{"formula": "Mn₆InGa₃Al₂", "sg": "Cm, monoclinic", "xc": "MACE-MPA-0 (machine-learned potential)", "remark": "doubtful: it relaxed to a cell whose proportions differ from the given one's by over 8%", "transverse acoustic velocity vT in polycrystalline form [km/s]": 2.817, "θD^el [K]": 387.0}
{"formula": "InGa₂Sb₃ (1 1 0)", "sg": "Cmc2₁, orthorhombic", "case": "4.3 Å film", "xc": "vdW-DF-cx", "remark": "doubtful: it includes the strain energy of another functional's geometry", "surface energy σ [J m-2]": 0.5}
{"formula": "Mn₃Ga₂Al", "sg": "P2/m, monoclinic", "xc": "r2SCAN", "calculated Eg [eV]": 0.0}
{"formula": "IrCo₃ (112̄0)", "sg": "P6̄m2, hexagonal", "case": "5.2 Å film", "xc": "PBEsol", "⟨dNN⟩ [Å]": 2.371, "distance between the top and bottom atomic planes of the slab [Å]": 3.659, "smallest interatomic separation [Å]": 2.309}
{"formula": "Sc₆PTe₃Se₂", "sg": "C2/m, monoclinic", "case": "molybdenum replacing scandium (site 2 of 2), 1 in 18", "xc": "HSEsol", "mean density of states in a window of roughly ±0.4 eV centred on EF [states/eV per atom]": 0.309}
{"formula": "Cs₄RbCuSb₂", "sg": "R3̄m, rhombohedral", "xc": "PET-OMat-S (machine-learned potential)", "remark": "without LO-TO splitting", "maximum zone-center phonon frequency (no LO-TO splitting) [cm-1]": 205}
{"formula": "ordered Sn₀.₃₇₅Ge₀.₅₆₂₅Si₀.₀₆₂₅", "sg": "Cm, monoclinic", "case": "neutral germanium vacancy (site 9 of 9), 32-atom cell", "xc": "BEEF-vdW", "mean density of states in a window of roughly ±0.4 eV centred on EF [states/eV per atom]": 0.238}
{"formula": "Ti₃SiC", "case": "(001) slab, about 12 Å thick (on the ordered crystal's own axes), with Nb for the outermost Ti", "xc": "PBEsol", "electron work function [eV]": 4.1}
{"formula": "2H-vanadium disulfide", "case": "2D sheet, 4 layers", "xc": "rev-vdW-DF2", "cleavage energy [J m-2]": 0.4}
{"formula": "Ru₄Rh₅", "sg": "I4/mmm, tetragonal", "xc": "HSE06", "remark": "doubtful: it includes the strain energy of another functional's geometry", "formation energy [eV atom⁻¹]": 0.0}
{"formula": "La₃Zn₂CdGa₉", "sg": "F222, orthorhombic", "xc": "PBEsol", "remark": "doubtful: it relaxed to a cell whose proportions differ from the given one's by over 8%", "atomic volume [Å³ per atom]": 20}
{"formula": "ordered ZrZnGa₀.₅Al₀.₅", "sg": "P6̄m2, hexagonal", "xc": "r2SCAN", "mean density of states in a window of roughly ±0.2 eV centred on EF [states/eV per atom]": 0.345}
{"formula": "Cs2BeO2", "sg": "C2/m", "case": "(010) surface, 11.7 Å film", "xc": "SG4", "ionization potential (IP) [eV]": 2.7}
{"formula": "Sr₄Cu₃Ga", "sg": "Pmm2, orthorhombic", "case": "platinum replacing copper (site 2 of 3), 1 in 12", "xc": "r2SCAN", "length of lattice vector a [Å]": 4.424, "lattice parameter b [Å]": 4.597, "lattice parameter c [Å]": 11.35, "mean dopant–neighbour distance over the 2 closest atoms [Å]": 2.558, "relative change in volume per atom [%]": -0.326}
{"formula": "Fr₂RbNbTe₄", "sg": "I4̄2m, tetragonal", "xc": "r2SCAN", "calculated Eg [eV]": 1.5}
{"formula": "CuAl4", "sg": "R-3m", "xc": "HSE06", "remark": "doubtful: it includes the strain energy of another functional's geometry", "formation energy [eV atom⁻¹]": 0.0}
{"formula": "ZrAgZn₂", "sg": "Fm3̄m, cubic", "case": "magnesium replacing zinc, 1 in 16", "xc": "PET-OMAD-S (machine-learned potential)", "substitution energy [eV]": 0.6}
{"formula": "LaPdGa5", "sg": "P4/mmm", "case": "Ce substituting for La, 1 in 4", "xc": "r2SCAN", "length of lattice vector a [Å]": 4.427, "lattice parameter c [Å]": 6.997, "mean dopant–neighbour distance over the 14 closest atoms [Å]": 3.116, "relative change in volume per atom [%]": -1.231}
{"formula": "TiWN₂ (112̄0)", "sg": "P3m1, trigonal", "case": "7.6 Å film", "xc": "PBEsol", "mean density of states in a window of roughly ±0.2 eV centred on EF [states/eV per atom]": 0.457}
{"formula": "MgCe₂Cu₂", "sg": "P4/mbm, tetragonal", "xc": "MGGAC", "remark": "doubtful: the cells may be in different spin or electronic states, so their differences needn't come from the stated change", "highest spin magnetic moment among all atomic sites [μ_B]": 0.853}
{"formula": "HfN (hafnium nitride)", "case": "(112̄0) slab, about 8 Å thick, with Ti for the outermost Hf", "xc": "HSE12", "mean density of states in a window of roughly ±0.2 eV centred on EF [states/eV per atom]": 0.221}
{"formula": "TaSnSe₄", "sg": "C2/m, monoclinic", "case": "2D sheet, 1 layer", "xc": "rVV10", "formation energy [eV atom⁻¹]": -0.4}
{"formula": "Mg6PtAg2", "sg": "P-3m1", "case": "(10-11) surface, 11.0 Å film", "xc": "r2SCAN", "⟨dNN⟩ [Å]": 2.683, "distance between the top and bottom atomic planes of the slab [Å]": 10.12, "smallest interatomic separation [Å]": 2.568}
{"formula": "NbW", "sg": "P4/nmm", "case": "neutral Nb vacancy, 32-atom cell, W-rich", "xc": "MACE-MPA-0 (machine-learned potential)", "defect formation enthalpy ΔHf [eV]": 3.5}
{"formula": "RhNbO₄ (0 0 1)", "sg": "P2/c, monoclinic", "case": "7.7 Å film", "xc": "r2SCAN+D3(BJ)", "electron affinity χ [eV]": 5.6}
{"formula": "chalcopyrite cadmium tin phosphide", "sg": "I4̄2d, tetragonal", "case": "chlorine replacing phosphorus, 1 in 16", "xc": "HSE06", "length of lattice vector a [Å]": 5.941, "lattice parameter c [Å]": 11.75, "mean dopant–neighbour distance over the 4 closest atoms [Å]": 2.882, "relative change in volume per atom [%]": 1.610}
{"formula": "PdAgF4", "case": "(100) film, about 11 Å thick ({110} on the underlying tetragonal axes), with Br for the outermost F", "xc": "PBEsol", "mean density of states in a window of roughly ±0.2 eV centred on EF [states/eV per atom]": 0.457}
{"formula": "ScTiAl6", "sg": "P4/mmm", "case": "Ga substituting for Al (next to 8 Al, 2 Sc and 2 Ti), 1 in 24", "xc": "r2SCAN", "substitution energy [eV]": 0.0}
{"formula": "MgScS₂", "sg": "R3̄m, rhombohedral", "xc": "PBEsol", "θD^el [K]": 540.0}
{"formula": "MgIrZn", "sg": "I4mm, tetragonal", "xc": "MS-B86bl", "mean density of states in a window of roughly ±0.2 eV centred on EF [states/eV per atom]": 0.253, "⟨vF⟩ [10⁵ m/s]": 7.536}
{"formula": "K₆O₂Se (112̄0)", "sg": "P3̄1m, trigonal", "case": "10.3 Å film", "xc": "HSE06", "electron affinity χ [eV]": 1.0}
{"formula": "MnAu12Ag3", "sg": "P4/mmm", "case": "neutral Ag vacancy (site 1 of 2), 32-atom cell, from the pure elements", "xc": "PBEsol", "defect formation enthalpy ΔHf [eV]": 0.7}